{"formula": "BCl3 adsorbed on Si(111) with monolayer OH termination of the top Si atoms", "case": "coverage 0.87 per nm², intact", "xc": "r2SCAN+rVV10", "remark": "not checked against measurements; an idealized termination; a bond of the surface opens", "adsorption energy E_ads (negative = exothermic) [eV]": -1.05}
{"formula": "(0001) surface of LaF3", "case": "ligand transfer F* + TiCl4 → Cl* + TiFCl3, which hands Cl to a top La atom (originally bonded to 9 F; already with 2 Cl in place of as many F), 1.33 nm² cell", "xc": "rev-vdW-DF2//r2SCAN+rVV10", "remark": "r2SCAN+rVV10 missed its lab check on barriers; a higher saddle may lie on the way; other bonds change too", "E_a from the adsorbed state [eV]": 0.23, "TS energy relative to separated reactants [eV]": -0.72, "reverse barrier from the adsorbed products [eV]": 0.55, "overall energy barrier, desorption included (largest energy rise from any state to any later state) [eV]": 1.06}
{"formula": "bare NiSi(010), in the setting Pnma, whose b is the shortest axis", "case": "C atom (bonded to H and 2 C; one of 2 alike) of intact adsorbed CoCp2, coverage 0.89 per nm²", "xc": "r2SCAN+rVV10", "remark": "the thin slab distorts; the surface is metastable, as it has a lower form; partly dissociated, with a bond stretched by over 18%; a bond of the surface opens", "length of the C–H bond [angstrom]": 1.08, "min. C-C bond distance [angstrom]": 1.37, "longest C-C bond distance [angstrom]": 1.43, "height above the topmost non-hydrogen atom of the adsorbate-free surface [angstrom]": 3.1}
{"formula": "thermal ALD of Rh on Rh(211) from Rh(CH2CHCHCH2)Cp, then O3, then H2", "case": "doses: 10 Pa for 2 s then 100 Pa for 10 s then 100 Pa for 10 s, with 5 s purges", "xc": "a mean-field microkinetic model on optB88-vdW//rev-vdW-DF2 (worse than guessing on published processes)", "remark": "this model missed its lab check; every site acts as a step edge in the model; the precursor already loosens a ligand as it lands; the model has no sink for the precursor's carbon, so any that stays limits growth; saturation is unsure, as dense layers rebuild the surface", "lowest deposition temperature within the ALD window, scanned from 50 to 400 °C [°C]": 175}